Calculated properties

Crystal	Symmetry	Functional	d_NN(C–H) [Å]	First-neighbor distance r(C–C) [Å]	d_NN(C–N) [Å]	d_NN(C–Cl) [Å]
C17H20ClN	P21	r2SCAN+rVV10	1.08	1.39	1.45	1.83